## exit-channel complex of the gas-phase protolysis Al(N(CH3)2)3 + HBr ⟶ Al(N(CH3)2)2Br + HN(CH3)2, S = 0
ωB97X-D3(BJ) results
length of the Al–N bond that is cleaved in the reaction: 2.03 Å
aluminum-nitrogen bond order from Mayer analysis for the bond that the reaction breaks: 0.58
length of the H–Br bond that is cleaved in the reaction: 3.16 Å
hydrogen-bromine bond order from Mayer analysis for the bond that the reaction breaks: 0.00
r(Al–Br) for the bond made in the reaction: 2.32 Å
Mayer bond order of the Al–Br bond formed in the reaction: 1.01

## first transition state in the aqueous cleavage of the Al-N bond of Al(OH)2(H2O)-NHAl(OH)2(H2O) (a cluster model of AlN) by NH2OH (by its O), 3 further explicit waters, etchant at 1 mol/L, a path on which the metal first binds the new group; at this point: Al-O forms
B3LYP-D4/C-PCM results
internuclear distance of the scissile Al–N bond to the leaving group: 1.925 Å
absolute value of the imaginary frequency: 105 1/cm
internuclear distance of the nascent Al–O bond: 2.631 Å
angle between the forming bond and the leaving-group bond: 80 degrees